Rb2AuVS4 [Fddd] by r2SCAN+rVV10 -> field gradient Vzz (Rb) -3.85 ×10²¹ V/m², field gradient's asymmetry (Rb) 0.88, quadrupole coupling size (Rb) 12.4 MHz, highest NQR line (Rb) 6.97 MHz, field gradient Vzz (V) 0.192 ×10²¹ V/m², field gradient's asymmetry (V) 0.64
Ca3Pd2Pt [Cmmm] by r2SCAN -> permittivity at 633 nm (ε1) -13, permittivity at 633 nm (ε2) 10
Sr2YNbO6 (strontium yttrium niobate) [P21/c] by r2SCAN -> gap slope with pressure 15.7 meV/GPa, calculated gap slope with log volume -2.33 eV, calculated least direct gap slope with log volume -2.76 eV, hydrostatic bulk modulus 148 GPa
Ra3SrSn2O6 [P-3m1] by r2SCAN -> volume 21 Å³/atom
La3NTe3 [C2/m] by r2SCAN+rVV10 -> volume 32 Å³/atom
La2Pt4AgSn3 [P-4m2], Mössbauer hyperfine parameters of 119Sn by r2SCAN -> mean isomer shift against CaSnO3 or SnO2 1.58 mm/s
Ca3AgGa2 [P4/mmm] by r2SCAN -> mean Bader charge (Ca) 1.31 e, mean Bader charge (Ag) -1.28 e, mean Bader charge (Ga) -1.33 e
Sr6Se5S [C2/m] by r2SCAN+rVV10 -> shear modulus 31.7 GPa, Young's modulus 77.8 GPa, Poisson ratio 0.23, density 4.41 g/cm³, hydrostatic bulk modulus 47.8 GPa, universal anisotropy index 0.66
YMgInTe3 [Cmcm] by r2SCAN+rVV10 -> electron density of states mass 2.3 m_e, effective density of conduction states at 300 K 8.6e+19 per cm³, distance to the next conduction band 0.00 eV, hole mass 0.61 m_e, hole density of states mass 1.2 m_e, effective density of valence states at 300 K 3.1e+19 per cm³
Cs2AgF8 [C2/m] by r2SCAN -> electron density of states mass 4.2 m_e, effective density of conduction states at 300 K 2.1e+20 per cm³, distance to the next conduction band of its spin 0.10 eV, distance to the conduction bottom of the other spin 0.08 eV, hole mass 3.0 m_e, hole density of states mass 4.5 m_e
Mg2MnO2(BO3) [Pbam] by r2SCAN+U -> field gradient Vzz (Mn) 5.44 ×10²¹ V/m², field gradient's asymmetry (Mn) 0.93, quadrupole coupling size (Mn) 43.4 MHz, highest NQR line (Mn) 11.6 MHz, field gradient Vzz (B) 2.78 ×10²¹ V/m², field gradient's asymmetry (B) 0.03
Nd3Tl [Pm-3m] by r2SCAN -> absorption of a small sphere in water (400 to 700 nm) 20 μm²/μm³, absorption of a small sphere in water (700 to 1350 nm) 3.9 μm²/μm³